{"compound": "GaAlN2", "space_group": "Pna2_1", "method": "an optimally tuned hybrid (PBE-based)", "tuned share of exact exchange at short range [%]": 26.6, "spread of the Wannier function that it's tuned on [Å²]": 1.39}
{"compound": "Rb2MgCdBr6", "space_group": "P4/m", "method": "an optimally tuned hybrid (PBE-based)", "tuned share of exact exchange at short range [%]": 49.7, "spread of the Wannier function that it's tuned on [Å²]": 1.78}
{"compound": "wolframite-type gallium tantalate", "method": "an optimally tuned hybrid (PBE-based)", "tuned share of exact exchange at short range [%]": 24.6, "spread of the Wannier function that it's tuned on [Å²]": 1.02}
{"compound": "Rb2CuInI6", "space_group": "P1", "method": "an optimally tuned hybrid (PBE-based)", "tuned share of exact exchange at short range [%]": 42.5, "spread of the Wannier function that it's tuned on [Å²]": 2.66}
{"compound": "LuBiSe3", "space_group": "P2_1/m", "method": "an optimally tuned hybrid (PBE-based)", "tuned share of exact exchange at short range [%]": 31.9, "spread of the Wannier function that it's tuned on [Å²]": 2.58}
{"compound": "LiAu2Cl3", "space_group": "C2221", "method": "an optimally tuned hybrid (PBE-based)", "tuned share of exact exchange at short range [%]": 38.1, "spread of the Wannier function that it's tuned on [Å²]": 2.39}
{"compound": "YAlTeO6", "space_group": "P312", "method": "an optimally tuned hybrid (PBE-based)", "tuned share of exact exchange at short range [%]": 29.1, "spread of the Wannier function that it's tuned on [Å²]": 0.88}
{"compound": "Tl3SbS3", "space_group": "R3m", "method": "an optimally tuned hybrid (PBE-based)", "tuned share of exact exchange at short range [%]": 20.9, "spread of the Wannier function that it's tuned on [Å²]": 6.62}
{"compound": "KCuHfS3", "space_group": "Cmcm", "method": "an optimally tuned hybrid (PBE-based)", "tuned share of exact exchange at short range [%]": 30.1, "spread of the Wannier function that it's tuned on [Å²]": 2.27}
{"compound": "barium polonide", "space_group": "F-43m", "method": "an optimally tuned hybrid (PBE-based)", "tuned share of exact exchange at short range [%]": 42.4, "spread of the Wannier function that it's tuned on [Å²]": 3.60}
{"compound": "CdS2O7", "space_group": "P21", "method": "an optimally tuned hybrid (PBE-based)", "tuned share of exact exchange at short range [%]": 36.0, "spread of the Wannier function that it's tuned on [Å²]": 0.89}
{"compound": "matlockite-type bismuth oxyiodide", "method": "an optimally tuned hybrid (PBE-based)", "tuned share of exact exchange at short range [%]": 34.3, "spread of the Wannier function that it's tuned on [Å²]": 3.28}
{"compound": "anti-K2NiF4-type Ca4Sb2O", "method": "an optimally tuned hybrid (PBE-based)", "tuned share of exact exchange at short range [%]": 33.6, "spread of the Wannier function that it's tuned on [Å²]": 3.68}
{"compound": "lithium orthoplumbate", "space_group": "P-43m", "method": "an optimally tuned hybrid (PBE-based)", "tuned share of exact exchange at short range [%]": 26.1, "spread of the Wannier function that it's tuned on [Å²]": 3.00}
{"compound": "LiSrAs", "space_group": "P-62m", "method": "an optimally tuned hybrid (PBE-based)", "tuned share of exact exchange at short range [%]": 30.8, "spread of the Wannier function that it's tuned on [Å²]": 3.47}
{"compound": "WOBr4", "space_group": "I4", "method": "an optimally tuned hybrid (PBE-based)", "tuned share of exact exchange at short range [%]": 30.1, "spread of the Wannier function that it's tuned on [Å²]": 2.10}
{"compound": "CsNa3TiS4", "space_group": "P-43m", "method": "an optimally tuned hybrid (PBE-based)", "tuned share of exact exchange at short range [%]": 35.1, "spread of the Wannier function that it's tuned on [Å²]": 6.71}
{"compound": "BGGSe", "space_group": "P1", "method": "an optimally tuned hybrid (PBE-based)", "tuned share of exact exchange at short range [%]": 32.1, "spread of the Wannier function that it's tuned on [Å²]": 2.70}
{"compound": "CaMgP2Se6", "space_group": "P-31c", "method": "an optimally tuned hybrid (PBE-based)", "tuned share of exact exchange at short range [%]": 38.6, "spread of the Wannier function that it's tuned on [Å²]": 4.29}
{"compound": "rubidium indium pyrophosphate", "space_group": "P2_1/c", "method": "an optimally tuned hybrid (PBE-based)", "tuned share of exact exchange at short range [%]": 35.2, "spread of the Wannier function that it's tuned on [Å²]": 0.79}
{"compound": "rubidium hexafluorophosphate", "space_group": "Pa-3", "method": "an optimally tuned hybrid (PBE-based)", "tuned share of exact exchange at short range [%]": 53.6, "spread of the Wannier function that it's tuned on [Å²]": 3.18}